First-principles data

With DFT (PBEsol), we obtain for YBO2Se [Cmc21] a B_0 of 56 GPa.

Calculations on TiCdBr6 [R-3, #148] with HSE06 hybrid DFT yield a B_0 of 21 GPa.

Calculations on WCaSe4 [I41/a, #88] with DFT (PBEsol) yield a B_0 of 37 GPa.

Calculations on Al3CuSc2 [P-6m2, #187] with MACE-MPA-0 (machine-learned potential) yield a B_0 of 77 GPa.

With DFT (PBEsol), we obtain for Ca2Ge2TeSe3 [Pm] a B_0 of 53 GPa.

Calculations on Cd2SnSSe2 [P3m1, #156] with DFT (PBEsol) yield a B_0 of 68 GPa.

Calculations on CaIrAg [Imma] with DFT (PBEsol) yield a B_0 of 119 GPa.

Calculations on AlPtRuMg [F-43m, #216] with DFT (PBEsol) yield a B_0 of 179 GPa.

Calculations on AlPdMg5 [P4/mmm, #123] with HSE06 hybrid DFT yield a B_0 of 53 GPa.

Calculations on Ga3InP3Sb [Pm, #6] with MACE-MPA-0 (machine-learned potential) yield a B_0 of 62 GPa.

Calculations on Hf4Ge4Se3S [I4mm] with DFT (PBEsol) yield a B_0 of 125 GPa.

Calculations on Hf3TiRh2 [P4mm] with DFT (PBEsol) yield a B_0 of 163 GPa.